Crystal  System  Functional  Remark  Core-level F 1s binding-energy shift (relative to F bonded to Cl in gaseous ClF3, a mean over 3 such atoms) [eV]  Initial-state part of the F 1s shift (relative to F bonded to Cl in gaseous ClF3, a mean over 3 such atoms) [eV]  Final-state (screening) part of the F 1s shift (relative to F bonded to Cl in gaseous ClF3, a mean over 3 such atoms) [eV]
amorphous HfO2 bearing 6.7 OH groups per square nanometer  F atom (bonded to 2 Hf of the surface) of reacted ClF3 (split into ClF (with no bond to the surface) and 2 × F (on Hf)), coverage 0.84 × 10¹⁴ cm⁻²  r2SCAN ΔSCF on r2SCAN+rVV10 geometries  not checked against measurements; one small patch, and a learned potential made the glass; other products may be lower  -4.25  -2.92  -1.33